First-principles data

r2SCAN+rVV10 run on YPd5Sn [Pnma] finished: net moment = 0.00 μB/atom
r²SCAN run on lead germanide PbGe7 [P-43m] finished: net moment = 0.00 μB/atom
r²SCAN run on Ti-In-Bi compound Ti6InBi [Amm2] finished: net moment = 0.00 μB/atom
r²SCAN run on La3Co [Pnma] finished: net moment = 0.11 μB/atom
r²SCAN run on indium tungsten oxide InWO4 [P2/c] (remark: the magnetic order is undecided) finished: net moment = 0.00 μB/atom
HSE run on Pr3OsO7 [Cmcm] (remark: 4f moments left out) finished: net moment = 0.00 μB/atom
r²SCAN run on uranium tantalum carbide UTaC2 [R-3m] finished: net moment = 0.00 μB/atom
r²SCAN run on magnesium iridium oxide Mg3IrO6 [R3] (remark: the magnetic order is undecided) finished: net moment = 0.00 μB/atom
r2SCAN+rVV10 run on scandium titanium nitride Sc3TiN4 [Cmmm] finished: net moment = 0.00 μB/atom
r2SCAN+U run on Sr2CaWO6 [P21/c] finished: net moment = 0.00 μB/atom
r²SCAN run on La-Ru-In compound LaRuIn5 [P4/mmm] finished: net moment = 0.00 μB/atom
r²SCAN run on Bi3FeO6 [Cmc21] finished: net moment = 0.00 μB/atom
r2SCAN+rVV10 run on sodium indium sulfide Na3InS3 [C2/c] finished: net moment = 0.00 μB/atom
r²SCAN run on rhombohedral Bi2Se3 [R-3m] finished: net moment = 0.00 μB/atom
r²SCAN run on thallium platinum sulfide Tl2Pt5S6 [P2_1/c] finished: net moment = 0.00 μB/atom
r²SCAN run on Li-Pd-Bi compound LiPd2Bi2 [P-6m2] finished: net moment = 0.00 μB/atom
r2SCAN+rVV10 run on magnesium manganese telluride Mg3MnTe4 [Pmn2_1] finished: net moment = 0.00 μB/atom
r2SCAN+rVV10 run on zinc molybdenum oxide [P2/c] finished: net moment = 0.00 μB/atom
LDA run on Sc3GaN2 [P63/mmc] finished: net moment = 0.00 μB/atom
r2SCAN+U run on strontium calcium copper oxide SrCa15Cu16O32 [I4/mmm] finished: net moment = 0.00 μB/atom
r²SCAN run on LaMo6Se4S4 [P1] finished: net moment = 0.00 μB/atom
r2SCAN+U run on Fe2GeO4 [Fd-3m] finished: net moment = 0.00 μB/atom
r²SCAN run on Sc-Nb-Ni compound ScNbNi6 [Pmm2] finished: net moment = 0.00 μB/atom
r2SCAN+rVV10 run on ordered EuCd0.5Zn0.5 [P4/mmm] finished: net moment = 0.00 μB/atom
r²SCAN run on CsSrP [Pnma] finished: net moment = 0.00 μB/atom
r²SCAN run on nickel indium sulfide NiIn31S32 [Cm] (remark: the magnetic order is undecided) finished: net moment = 0.02 μB/atom
HSEsol run on Sr8Hg8OS15 [P1] finished: net moment = 0.00 μB/atom
r²SCAN run on Sc8As4Se3 [C2/m] finished: net moment = 0.00 μB/atom
r²SCAN run on strontium aluminum germanide Sr2AlGe3 [P3m1] finished: net moment = 0.00 μB/atom
GGA-PBEsol run on barium zinc beryllium oxide BaZnBe2O4 [P-62c] finished: net moment = 0.00 μB/atom
GGA-PBEsol run on magnesium titanium nitride MgTiN2 [R-3m] finished: net moment = 0.00 μB/atom
r²SCAN run on thallium niobium oxide TlNbO4 [P2/c] finished: net moment = 0.00 μB/atom